DFT-r2SCAN predicts that tetragonal Hf$_2$Ge (I4/mcm, No. 140) has an energy of formation of -0.7 eV/atom.

SG4 predicts that tetragonal YScV$_2$O$_8$ (I$\bar{4}$m2, No. 119) has a longitudinal speed of sound in a polycrystal of 7.242 km/s, a transverse speed of sound in a polycrystal of 3.568 km/s and an elastic Debye temperature of 514.9 K.

DFT-r2SCAN predicts that aluminum indium tungsten oxide (AlInWO6) (P312, no. 149) (+1% (10-10) biaxial strain) has a volume of 11 Å³/atom.

DFT-HSE06 predicts that orthorhombic Rb$_2$Cu$_2$HfS$_4$ (C222, No. 21) ([001] axis strained uniaxially by +3%) (remark: without LO-TO splitting) has a top optical phonon of 389 cm-1.

evGW0@r²SCAN predicts that tetragonal Al$_4$SnAs$_2$Se (I$\bar{4}$2m, No. 121) has a calculated band gap of 1.5 eV.

DFT-r2SCAN predicts that orthorhombic Hf$_3$ScN (Cmcm, No. 63) has an energy of formation of -0.8 eV/atom.

LAK gives Zn3SSeTe (Imm2) (remark: doubtful: it includes the strain energy of another functional's geometry) an energy of formation of -0.8 eV/atom.

DFT-HSE06 gives tetragonal Y$_2$LuAlO (P4/mmm, No. 123) a bulk modulus of 87 GPa.

DFT-r2SCAN gives TiIrAl (P-62m) an energy of formation of -1.0 eV/atom.

DFT-PBEsol predicts that cubic Sc$_2$CuPd (Fm$\bar{3}$m, No. 225) has a phonon-limited resistivity at 300 K of 17 μΩ cm.

r²SCAN+D3(BJ) gives monoclinic Sr$_2$H$_4$SeS$_3$ (Cm, No. 8) a lowest optical phonon at the zone centre (negative if imaginary) of 18.23 cm⁻¹.

rigid-ion Morse (force field) gives tetragonal Ba$_2$ZrSnO$_6$ (P4/mmm, No. 123) a volume of 14 Å³/atom.